Simulation summary

With r2SCAN+rVV10, we obtain for a surface Al atom (bonded to 5 O; 1.4 Å below the adsorbate-free surface's top heavy atom) beside the adsorbed product of the step O-H* + WCl5 → O-WCl4* + HCl on hydroxylated α-Al2O3(0001) (15.3 bridging OH/nm²) (surface coverage 0.73 nm⁻²) (remark: the product may have lower forms) a shortest Al–O bond of 1.78 angstrom and a length of the longest aluminum–oxygen bond of 1.91 angstrom.
Calculations on an O atom (bonded to 3 In and 1 Ga; 3.38 Å from the defect) at an O vacancy (charge +2; the missing O was bonded to 1 In and 2 Ga; nearest metals Ga at 2.3 Å, Ga at 2.4 Å, In at 2.6 Å, Zn at 2.8 Å and Ga at 3.1 Å) in amorphous indium gallium zinc oxide with an atomic ratio of In:Ga:Zn = 2:3:1 with r2SCAN (remark: not checked against measurements; a learned potential made the glass; includes a lasting rearrangement of the glass; without the cell's charged background, about 0.2 eV higher per unit of positive charge; with the core hole its sign may differ) yield an O 1s binding energy shift without final-state effects, relative to the O average in the defect-free film of -0.12 eV and an initial-state oxygen 1s core-electron binding energy minus that of the same atom without the defect of 0.03 eV.
Calculations on the etch step (*Ge)GeF3 + HF(g) → *GeH + GeF4(g) (HF breaking the last Ge-Ge back bond; once the site has reacted with 2 F2) on dimerized Ge(100)-(2×1) with one terminal Ge-F bond per dimer atom (simulation cell of 1.28 nm²) with HSE06-D3(BJ)//r2SCAN+rVV10 with a ωB97M-V cluster correction (remark: not checked against measurements; may include the relief of strain in an etched pit; other bonds change too) yield an energy of the separated products relative to the separated reactants of 0.32 eV, a reaction energy from separated reactants to adsorbed products of -0.13 eV and an energy required to desorb the volatile reaction product of 0.44 eV.
With r2SCAN, we obtain for an O atom (bonded to 3 In and 1 Zn; 3.58 Å from the defect) at an O vacancy with one H 2.3 Å away (charge -1; as H on metal; the missing O was bonded to 1 In and 3 Zn; the metals nearest to the vacant site are In at 1.5 Å, Zn at 1.7 Å, Zn at 1.9 Å, Zn at 2.4 Å and Zn at 3.4 Å) in amorphous In-Zn oxide (In:Zn = 1:1) (remark: not checked against measurements; a learned potential made the glass; it may ionize in a larger cell; metals trap two of the electrons, and in HSE06 such forms are almost never as stable as charge +1; without the cell's charged background, about 0.2 eV higher per unit of positive charge; with the core hole its sign may differ) an O 1s binding energy shift without final-state effects, relative to the O average in the defect-free film of 0.26 eV and an initial-state oxygen 1s core-electron binding energy minus that of the same atom without the defect of 0.44 eV.
Calculations on one CO2 molecule in GeSe2 glass (single-cell bottleneck, center-to-nearest-atom distance 2.13 Å in the pristine glass, closest approach 2.97 Å between O and Se) with PBE0-D3(BJ) on r2SCAN+rVV10 geometries (remark: not checked against measurements; a learned potential made the glass) yield a gas permeation barrier, taken as the maximum insertion energy along the easiest path through the glass with respect to the free gas of 0.24 eV and a migration barrier from the lowest-energy site to the highest saddle point on the most favorable path through the glass of 0.69 eV.
With HSE06 ΔSCF, we obtain for a Ga atom (bonded to 1 O at 1.81 Å and 3 N at 1.85 to 2.00 Å; 1.8 Å from the defect's centre; 0.8 Å into the GaN from the interface) at an N dangling bond (backed by three Ga) (charge -1; 0.8 Å into the GaN from the interface) in a stack of SiO2/GaN(1-100) (remark: atoms' shifts narrowly missed their lab check; one small model of the interface) a XPS binding-energy shift of Ga 2p from the same atom's defect-free value of -1.16 eV.
With r2SCAN+rVV10, we obtain for a rutile cell of 16 TiO2 formula units in which 1 Dy and 1 Ta occupy Ti sites (lowest-energy config. found, stress = 0, SG Cm) (remark: not checked against measurements; the rutile cell can't hold a distortion that may lower it) a maximum oxygen offset with respect to its site in the ideal structure of 0.34 angstrom.
Calculations on the recoil ejection of MoS from the surface of clean Mo(100) surface after addition of 7.6 S/nm² (recoil of 10.25 eV along the outward normal given to the entire MoS group with the ligands it shares with neighbours, 9 Mo–Mo, 3 Mo–S and 4 S–Mo surface bonds, Mo 1.25 Å beneath the top atom, cell area 0.79 nm², 0 K, one trajectory) with r2SCAN molecular dynamics yield an instantaneous restoring force experienced by the MoS moiety at time 14.51 fs of 4.54 eV/Å, an instantaneous restoring force experienced by the MoS moiety at time 29.52 fs of 3.99 eV/Å, an instantaneous restoring force experienced by the MoS moiety at time 45.95 fs of 2.58 eV/Å, an instantaneous restoring force experienced by the MoS moiety at time 64.47 fs of 1.90 eV/Å, an instantaneous restoring force experienced by the MoS moiety at time 86.5 fs of 1.87 eV/Å and an instantaneous restoring force experienced by the MoS moiety at time 111.7 fs of 1.54 eV/Å.
With rev-vdW-DF2, we obtain for O migration toward the Co/Si-terminated (110) face of CoSi2 from just beneath it (adsorbed oxygen at 4.9 atoms per nm² (4 per cell), only the most loosely bound atom below the surface, moving from its most favorable site between 2.15 and 4.3 Å deep to the most favorable one at most 2.15 Å deep) (remark: not checked against measurements; not the effective barrier, as the route passes a lower minimum that would trap the atom) an energy of the saddle point relative to the starting site, without zero-point energy of 0.54 eV.
With r2SCAN, we obtain for a F(O)-Si(Hf) pair in hafnium zirconate (Pc, no. 7) (polar orthorhombic phase, Hf and Zr in alternate (001) planes, charge +1, at a 3-fold site of O, C1 symmetry, local vibrational mode: the highest of 3) (remark: its lab check passed, but had no case like this) a ²⁸Si→³⁰Si isotope shift of the harmonic frequency for the defect's Si atom of -14.6 cm⁻¹ and a ¹⁶O → ¹⁸O isotope shift of the harmonic frequency for an O atom 1.62 Å from the defect Si atom of -17.8 cm⁻¹.
With transition-state theory on PBEsol, we obtain for single-atom Ta on H-saturated diamond(111) (one H per top-layer C) (remark: the same calculation in r2SCAN+rVV10 missed its lab check on barriers; the prefactor is assumed, and may be tenfold off; only a scale, as the barrier is under 3 kT) a single-path hopping rate in the most favourable direction at 25 °C of 1.4e+12 s⁻¹, a single-path hopping rate in the most favourable direction at 100 °C of 2.3e+12 s⁻¹, a single-path hopping rate in the most favourable direction at 250 °C of 4.6e+12 s⁻¹ and a single-path hopping rate in the most favourable direction at 400 °C of 7.2e+12 s⁻¹.
With B3LYP-D4/C-PCM, we obtain for the first saddle point along the Si–O bond-breaking path for Si(OH)3-OSi(OH)2F (SiO2 cluster model) + F⁻ in water (3 further explicit waters, etchant at 1 mol/L, associative path; at this point: Si-F forms) a Si–O(leaving group) distance of 1.660 angstrom, an absolute value of the imaginary frequency of 176 cm⁻¹, a length of the forming Si–F bond of 2.264 angstrom and a ∠(incoming group···central atom–leaving group) of 175 degrees.
With HSE06, we obtain for interstitial O near the interface of amorphous Al2O3 on amorphous SiO2 (0.5 Å into the amorphous Al2O3 from interface 2, bonded to 1 O + 1 Si at charge +1, bonded to 1 Al + 1 Si at charge -2) (remark: one site in one model; the defect moves or rebonds away from this site; this method missed its lab check; includes rebonding) an energy of the vertical -1 → -2 charge transition level measured from the valence band edge of amorphous Al2O3 of 4.23 eV, an E(q = -2, geometry of q = -1) − E(q = -2, relaxed geometry) of 2.11 eV, an energy of the vertical -2 → -1 charge transition level measured from the valence band edge of amorphous Al2O3 of 0.54 eV, an E(q = -1, geometry of q = -2) − E(q = -1, relaxed geometry) of 1.59 eV and a 1D configuration coordinate offset ΔQ, charge states -1/-2 of 4.0 amu^½ Å.
With r2SCAN ΔSCF on HSE06 geometries, we obtain for a Si atom (bonded to 1 H at 1.48 Å, 1 N at 1.77 Å and 2 C at 1.91 to 1.92 Å; 3.4 Å from the defect's centre; 0.7 Å into the 4H-SiC from the interface) at interstitial H (charge +1; at the interface) in a stack of nitrided SiO2 on 4H-SiC(11-20) (remark: atoms' shifts narrowly missed their lab check; one small model of the interface; the frozen core made Si's shifts 12% too large in test molecules) a XPS binding-energy shift of Si 2p from the same atom's defect-free value of 0.52 eV.
Calculations on a Ga atom (bonded to 4 O; 3.86 Å from the defect) at an O vacancy holding two H (charge 0; as two H on metals; the missing O was bonded to 1 In and 2 Ga; nearest metals Ga at 1.9 Å, Ga at 2.0 Å, In at 2.5 Å, In at 3.1 Å and In at 3.3 Å) in amorphous oxide of In and Ga in the atomic ratio 2:1 with HSE06 on r2SCAN geometries (remark: such values missed their lab check; a learned potential made the glass) yield a NQCC C_Q for Ga-71 of 30.6 MHz.
Calculations on the Hf PKA in hafnium dioxide (monoclinic baddeleyite, a < b < c, β = 99°, bonded to 7 O, 192-atom supercell at 0 K, recoil along [0.39 -0.19 -1], 57° from pointing at a bonded neighbour, impact parameter 1.2 Å to the O atom 3.5 Å ahead) with r2SCAN molecular dynamics yield a highest kinetic energy reached by any atom except the primary knock-on atom after a recoil of 11.9 eV of 0.9 eV, a highest kinetic energy reached by any atom except the primary knock-on atom after a recoil of 14.3 eV of 1.4 eV, a highest kinetic energy reached by any atom except the primary knock-on atom after a recoil of 17.2 eV of 1.9 eV, a highest kinetic energy reached by any atom except the primary knock-on atom after a recoil of 20.6 eV of 2.5 eV, a highest kinetic energy reached by any atom except the primary knock-on atom after a recoil of 24.8 eV of 3.2 eV and a highest kinetic energy reached by any atom except the primary knock-on atom after a recoil of 29.7 eV of 3.8 eV.